Computed values

We ran hybrid DFT (HSE06) on tetragonal (P42/nmc) ZrO₂ doped with Sn on 6.25% of the cation sites, plus uncompensated vacancies on 1.56% of the O sites (zero stress, one Zr₃₀Sn₂O₆₃ special quasirandom structure (SQS)) (remark: the same calculation in r2SCAN+rVV10 missed its lab check; the tetragonal cell is distorted, and is tetragonal only on average) and found that its mean static permittivity (at fixed strain) is 38.0, its lowest principal static permittivity (at fixed strain) is 19.3, its middle principal static permittivity (at fixed strain) is 43.5 and its highest principal static permittivity (at fixed strain) is 51.2.
When Ba-doped rutile TiO₂ with 1 Ba replacing Ti and 1 O vacancy per 8 formula units (lowest-energy ordering found, stress-free Cm structure, ideal rutile setting with a ≤ b, clamped single-domain response at 0 K) is calculated with DFT (LDA) (remark: the same calculation in r2SCAN+rVV10 missed its lab check; the rutile cell is partly reconstructed; undoped rutile TiO2 comes out much too soft), the mean static permittivity is 23.8, the static permittivity along a is 22.7, the static permittivity along b is 22.7 and the static permittivity along c is 26.0.